## OH-terminated α-cristobalite SiO2(101) with 4.9 single Si-OH groups per nm², band of the antisymmetric Hf-Cl stretch of Cl bonded to Hf (mixed with the skeletal bend at Hf bonded to two Cl and three O; 2 modes per cell) at the reacting site after the step O-HfCl3* + iPrOH → O-HfCl2(OiPr)* + HCl (earlier: HfCl4 binds at O-H and loses Cl as HCl), cell area 1.6 nm²
r2SCAN+rVV10 results
remark: the product may have lower forms
mean bond length ⟨r⟩ of the stretching bonds: 2.393 Å
longitudinal interatomic force constant (Cartesian IFC) of the bond: 11.0 eV/Å²